Calculated properties

With PET-OMat-S (machine-learned potential), we obtain for LiAuS2 in C2/m a shear modulus (VRH average) of 14.50 GPa, a Hill-averaged Young's modulus of 38.47 GPa and a ν (Hill average) of 0.326.
Calculations on WTa₂HfSi₂ in No. 42 with r2SCAN yield an incompressibility of 219 GPa.
Calculations on C40 titanium disilicide in No. 180 with TM yield a density of electronic states g(E) within roughly 0.2 eV on either side of the Fermi level of 0.407 states/eV per atom.
Calculations on the (010) surface of Sc5TiAs6 in C2/m (11.4 Å film) with HSE06 yield a computed bandgap energy of 0.00 eV.
With PBEsol, we obtain for Ga substituting for In in CaLaZnIn in F-43m (1 in 8) a substitution energy E_sub of -0.08 eV.
Calculations on the (110) RuMo₂Ti₂ surface in No. 139 (thickness t = 8.7 Å) with r2SCAN yield an electron work function of 4.47 eV.
With PET-MAD-S 1.6 (machine-learned potential), we obtain for the (11-20) PtY₂Te surface in No. 166 (thickness t = 8.2 Å) a surface energy of 1.00 J/m².
With PBEsol, we obtain for S substituting for Te (site 3 of 7) in Cd7ZnSeTe7 in Cm (1 in 21) a computed maximum gap around the Fermi energy of 0.376 eV and a computed energy gap between occupied and unoccupied states of 0.376 eV.
With PBEsol, we obtain for the (11-20) Cu₂Pt₂Co surface in No. 160 (thickness t = 8.0 Å) an electron work function of 4.93 eV.
With HSE12s+SOC, we obtain for the (11-20) ordered ZnS₀.₇₅Te₀.₂₅ surface in No. 160 (thickness t = 9.8 Å) a CBM depth below vacuum of 3.29 eV.
Calculations on zinc on the gallium site (Zn_Ga) (site 1 of 3) in ordered In₀.₂₅Ga₀.₇₅S in No. 160 (site fraction 1/12) with r2SCAN+rVV10 yield a computed maximum gap around the Fermi energy of 1.253 eV and a computed energy gap between occupied and unoccupied states of 0.000 eV.
Calculations on the (110) rutile magnesium difluoride surface (thickness t = 13.1 Å) with HISS yield a computed bandgap energy of 9.46 eV. In the lab, bulk MgF2 (P42/mnm) shows a band gap of 12.0 eV.
Calculations on Ir₅Ru₄ in No. 139 with PET-OMAD-S (machine-learned potential) (remark: without LO-TO splitting) yield a highest phonon wavenumber at q = 0 (without LO–TO splitting) of 240 cm-1.
Calculations on the (110) PbTlBr₃ surface in No. 63 (thickness t = 12.4 Å) with HSE06 yield a computed bandgap energy of 3.61 eV.
Calculations on the (11-20) CdK₂Cs₂P₂ surface in No. 166 (thickness t = 11.5 Å) with r2SCAN yield a CBM depth below vacuum of 1.71 eV.
Calculations on the (010) surface of VNiSi in Pnma (3.5 Å film) with HSE06 yield a computed bandgap energy of 0.00 eV.
Calculations on a 2D sheet of WSSe in No. 6 (4-layer) with HISS (remark: doubtful) yield an E_vac − E_VBM of 5.57 eV.
Calculations on the (100) surface of Nb2Ni in I4/mcm (12.3 Å film) with HSEsol yield an electron work function of 3.63 eV.
Calculations on the (010) AlCs₆Sb₃ surface in No. 11 (thickness t = 9.7 Å) with PBEsol yield a CBM depth below vacuum of 1.95 eV.
With r2SCAN+rVV10, we obtain for Ag substituting for Mn (next to 6 Al and 6 Mn) in gamma2-Mn5Al8 in R3m (1 in 10) (remark: doubtful) a total spin magnetic moment of the cell of 26.62 μB.
Calculations on the (10-10) surface of RuIr2Co2 in P-3m1 (6.9 Å film) with r2SCAN (remark: doubtful) yield a density of electronic states g(E) within roughly 0.2 eV on either side of the Fermi level of 0.936 states/eV per atom, a DOS spin polarization near E_F of -19.00 % and a max. atomic spin moment m_s of 2.110 μB.
Calculations on tellurium on the selenium site (Te_Se) (site 1 of 2) in a sheet of ordered GeS₀.₂₅Se₀.₇₅ (8.33% Te substitution) with PBEsol yield a CBM depth below vacuum of 3.41 eV.
Calculations on a neutral yttrium-site vacancy (V_Y) (12-fold site) in Y₂Ge in No. 157 (supercell of 27 atoms, under yttrium-rich conditions) with HSE06 (remark: doubtful: it includes the strain energy of another functional's geometry) yield a formation energy E_f of 1.47 eV.
Calculations on Ga substituting for Al (site 2 of 3) in Ru6Al5P in C2/m (1 in 10) with PET-OMat-S (machine-learned potential) yield a substitution energy E_sub of 0.85 eV.